Calculated properties

At the r²SCAN level, AuAgSe4 in No. 13 shows an average distance from the Se site to its first coordination shell of 2.627 Å.
At the r²SCAN level, LiVSe3 in No. 8 shows an average distance from the Se site to its first coordination shell of 2.365 Å.